Computed values

When Ca2MgPd2 (space group Immm) is calculated with r2SCAN + Boltzmann transport (remark: this method missed its lab check), the electron mean free path at 295 K, as ρλ over the phonon-limited resistivity (along a) is 21.1 nm, the electron mean free path at 295 K, as ρλ over the phonon-limited resistivity (along b) is 19.4 nm, the electron mean free path at 295 K, as ρλ over the phonon-limited resistivity (along c) is 19.7 nm, the current-weighted electron mean free path at 295 K (along a) is 21.8 nm, the current-weighted electron mean free path at 295 K (along b) is 20.5 nm and the current-weighted electron mean free path at 295 K (along c) is 21.6 nm.

When a single Cu adatom at a close-packed step of Ta(110) is calculated with transition-state theory on PBEsol (remark: the same calculation in r2SCAN+rVV10 missed its lab check on barriers; the prefactor is assumed, and may be tenfold off), the rate per path of descending the step by exchange (25 °C) is 3.3e-05 s⁻¹, the rate per path of descending the step by exchange (100 °C) is 0.072 s⁻¹, the rate per path of descending the step by exchange (250 °C) is 460 s⁻¹ and the rate per path of descending the step by exchange (400 °C) is 59000 s⁻¹.